Computed values

formula & symmetry & method & result \\
\hline
Rh$_{5}$Bi$_{8}$ & P-1 & r²SCAN & modulus of rigidity 26 GPa; Young's modulus of elasticity 70 GPa \\
Cs5Ga2Al3Te10 & I4/mcm & r2SCAN+rVV10 & ΔH$_{f}$ -0.93 eV per atom \\